Simulation summary

crystal	symmetry	case	method	remark	result
hafnon (hafnium(IV) silicate)	-	diffusion of interstitial Ta, path: the lowest for long-range travel along one line, charge +2	PBEsol	a rival form or path lies close; the supercell may bias an open shell's anisotropy; not checked against measurements	∂Em/∂ε_biax in the (001) plane, tensile strain positive -115 meV/%; minimum strain derivative of the migration barrier over orientations, uniaxial stress along [100] (tensile strain positive) -57 meV/%; maximum strain derivative of the migration barrier over orientations, uniaxial stress along [100] (tensile strain positive) -52 meV/%
θ-aluminum(III) oxide	-	diffusion of interstitial Ru, path: the lowest for long-range travel along one line, charge +1	r2SCAN	the supercell may bias an open shell's anisotropy; a doubtful electronic state; not checked against measurements	∂Em/∂ε_biax in the (001) plane, tensile strain positive -22 meV/%; strain derivative of the migration barrier for uniaxial stress along [100] (tensile strain positive) 9 meV/%
calcium difluoride (CaF₂)	Fm3̄m	diffusion of interstitial Ta, path: the lowest for long-range travel, charge +2	PBEsol	the supercell may bias an open shell's anisotropy; not checked against measurements	strain derivative of the migration barrier for biaxial strain in the (001) plane (tensile positive), minimum over orientations -141 meV/%; highest slope of migration energy vs. tensile biaxial strain in the (001) plane among hop orientations -43 meV/%; minimum strain derivative of the migration barrier over orientations, uniaxial stress along [110] (tensile strain positive) -70 meV/%; maximum strain derivative of the migration barrier over orientations, uniaxial stress along [110] (tensile strain positive) 31 meV/%
C-type scandium sesquioxide	-	diffusion of interstitial Ti, path: the lowest for long-range travel, charge +2	r2SCAN	the supercell may bias an open shell's anisotropy; not checked against measurements	strain derivative of the migration barrier for biaxial strain in the (001) plane (tensile positive), minimum over orientations -244 meV/%; highest slope of migration energy vs. tensile biaxial strain in the (001) plane among hop orientations 104 meV/%; minimum strain derivative of the migration barrier over orientations, uniaxial stress along [110] (tensile strain positive) -196 meV/%; maximum strain derivative of the migration barrier over orientations, uniaxial stress along [110] (tensile strain positive) 96 meV/%